Simulation summary

## α-cristobalite SiO2(101) with 4.9 single silanols per nm², band of the antisymmetric C-H stretch of CH3 bonded to N (the 2nd highest in wavenumber of 3 such; 3 modes per cell) at the reacting site after the step Hf-O-H* + SiH(NMe2)3 → Hf-O-SiH(NMe2)2* + HNMe2 (earlier: HfCl4 binds at O-H and loses Cl as HCl, then H2O replaces the grafted group's Cl with OH, releasing HCl (three times)), 1.6 nm² cell
DFT (PBEsol) results
remark: the product may have lower forms
mean bond length ⟨r⟩ of the stretching bonds: 1.106 Å